DFT results

Calculations on the reaction [NbO(C2H4NO2)(OH)2(H2O)] + C2H5NO2 ⇌ [NbO(C2H4NO2)(C2H5NO2)(OH)2] + H2O in aqueous solution (ligand, in any protonation state: glycinate) with r²SCAN-D4/SMD//B3LYP-D4 with no outer waters (remark: not checked against measurements, and ωB97M-V/SMD's mean absolute error on binding constants is 9.3 log units) yield a common logarithm of the reaction equilibrium constant at 25 °C of 1.4. Calculations on the aqueous conversion of Sn(SO4)(OH)2(H2O)3, HSO4⁻ and H⁺ into Sn(HSO4)(SO4)(OH)(H2O)3 plus H2O (ligand, in any protonation state: sulfate) with LC-ωPBE-D3(BJ)/SMD//B3LYP-D4 with no outer waters and a literature proton hydration energy (remark: not checked against measurements, and ωB97M-V/SMD's mean absolute error on binding constants is 9.3 log units) yield a common logarithm of the reaction equilibrium constant at 25 °C of -1.5.